Compound & Symmetry & Method & Result & experiment \\
\hline
PbY3N2 & P6_3/mmc, no. 194 & r2SCAN & ρ 7.33 g cm⁻³; energy above the convex hull of competing phases 26 meV atom⁻¹; cohesive energy E$_{c}$ 5.64 eV atom⁻¹; density of states at the Fermi level 0.20 per eV per atom & - \\
La2SnSe & R-3m & HSE06 & ρ 6.14 g cm⁻³; energy above the convex hull of competing phases 49 meV atom⁻¹ & - \\
Na6Ca3U2O12 & C2 & r2SCAN & ρ 4.72 g cm⁻³; energy above the convex hull of competing phases 37 meV atom⁻¹; cohesive energy E$_{c}$ 5.29 eV atom⁻¹ & - \\
CaMn2Bi2 & P-3m1 & r2SCAN & ρ 6.69 g cm⁻³; energy above the convex hull of competing phases -12 meV atom⁻¹; cohesive energy E$_{c}$ 3.04 eV atom⁻¹ & - \\
PrRbTe$_{4}$ & P4/nbm, #125 & r2SCAN & ρ 5.41 g cm⁻³; energy above the convex hull of competing phases -2 meV atom⁻¹ & - \\
La$_{8}$Ge$_{5}$As & I-4, #82 & r2SCAN & ρ 6.27 g cm⁻³; energy above the convex hull of competing phases 6 meV atom⁻¹; cohesive energy E$_{c}$ 4.91 eV atom⁻¹; density of states at the Fermi level 0.80 per eV per atom & - \\
Au$_{2}$S & Pn-3m, #224 & r2SCAN & ρ 9.62 g cm⁻³; energy above the convex hull of competing phases -28 meV atom⁻¹; cohesive energy E$_{c}$ 3.38 eV atom⁻¹ & density = 11 g/cm³ (cubic, 298 K) \\
GaCdNd & P6$_{3}$mc, #186 & r2SCAN & ρ 7.51 g cm⁻³; energy above the convex hull of competing phases 3 meV atom⁻¹; density of states at the Fermi level 0.12 per eV per atom & - \\
Rh$_{3}$Ni$_{2}$La & P6/mmm, #191 & r2SCAN & ρ 9.78 g cm⁻³; energy above the convex hull of competing phases 6 meV atom⁻¹; cohesive energy E$_{c}$ 5.29 eV atom⁻¹; density of states at the Fermi level 0.94 per eV per atom & - \\
SrSeO$_{4}$ & Pbcn, #60 & r2SCAN & ρ 4.58 g cm⁻³; energy above the convex hull of competing phases 231 meV atom⁻¹; cohesive energy E$_{c}$ 4.22 eV atom⁻¹ & SrSeO4 (orthorhombic): density = 4.23 g/cm³ \\
Ru$_{2}$Sr$_{7}$NaO$_{12}$ & R32, #155 & r2SCAN & ρ 5.39 g cm⁻³; energy above the convex hull of competing phases 8 meV atom⁻¹; cohesive energy E$_{c}$ 5.24 eV atom⁻¹; density of states at the Fermi level 0.20 per eV per atom & - \\
Li2Cd5O5 & C2/m & r2SCAN & ρ 6.79 g cm⁻³; energy above the convex hull of competing phases 48 meV atom⁻¹; cohesive energy E$_{c}$ 3.18 eV atom⁻¹; density of states at the Fermi level 0.04 per eV per atom & - \\
V$_{2}$HfO$_{6}$ & Pbcn, #60 & r2SCAN+U & ρ 6.81 g cm⁻³; energy above the convex hull of competing phases 18 meV atom⁻¹ & - \\
WNiCa$_{2}$O$_{6}$ & P2$_{1}$/c, #14 & r2SCAN+U & ρ 6.05 g cm⁻³; energy above the convex hull of competing phases -3 meV atom⁻¹ & - \\
MgFeCr4O8 & F-43m & r2SCAN+U & ρ 4.71 g cm⁻³; energy above the convex hull of competing phases 2 meV atom⁻¹ & - \\
Sr$_{3}$Ge$_{6}$O$_{9}$N$_{4}$ & P3, #143 & r2SCAN & ρ 4.66 g cm⁻³; energy above the convex hull of competing phases 43 meV atom⁻¹; cohesive energy E$_{c}$ 5.06 eV atom⁻¹ & - \\
RhLaSe$_{3}$ & Pnma, #62 & r2SCAN & ρ 7.13 g cm⁻³; energy above the convex hull of competing phases 4 meV atom⁻¹; cohesive energy E$_{c}$ 4.82 eV atom⁻¹ & - \\
VNb$_{4}$Li$_{3}$O$_{12}$ & P1, #1 & r2SCAN & ρ 4.94 g cm⁻³; energy above the convex hull of competing phases 31 meV atom⁻¹; cohesive energy E$_{c}$ 6.18 eV atom⁻¹; density of states at the Fermi level 0.18 per eV per atom & - \\
TmLi$_{3}$S$_{3}$ & R-3, #148 & HSE06 & ρ 3.62 g cm⁻³; energy above the convex hull of competing phases 21 meV atom⁻¹ & - \\
Be$_{13}$Pa & Fm-3c, #226 & r2SCAN & ρ 4.35 g cm⁻³; energy above the convex hull of competing phases -83 meV atom⁻¹; cohesive energy E$_{c}$ 4.11 eV atom⁻¹; density of states at the Fermi level 0.30 per eV per atom & - \\
B2 MgSc & Pm-3m, #221 & r2SCAN & ρ 2.47 g cm⁻³; energy above the convex hull of competing phases -3 meV atom⁻¹; cohesive energy E$_{c}$ 2.91 eV atom⁻¹; density of states at the Fermi level 1.01 per eV per atom & - \\
HfMgN$_{2}$ & Pnma, #62 & r2SCAN & ρ 8.81 g cm⁻³; energy above the convex hull of competing phases 255 meV atom⁻¹; cohesive energy E$_{c}$ 5.84 eV atom⁻¹ & - \\
Fe$_{3}$MnCa$_{4}$O$_{10}$ & P2$_{1}$/c, #14 & r2SCAN+U & ρ 4.04 g cm⁻³; energy above the convex hull of competing phases 3 meV atom⁻¹ & - \\
ZnBa$_{4}$O & Cmcm, #63 & r2SCAN & ρ 3.87 g cm⁻³; energy above the convex hull of competing phases 53 meV atom⁻¹; cohesive energy E$_{c}$ 3.03 eV atom⁻¹; density of states at the Fermi level 0.52 per eV per atom & - \\